Computed values

crystal & system & theory & remark & peak total electron-impact ionization cross section [Å²] \\
\hline
gaseous EtPO3H2 & name: ethylphosphonic acid & binary-encounter-Bethe (BEB) theory on G0W0 levels//ωB97X-D3(BJ) & this method missed its lab check & 13.9 \\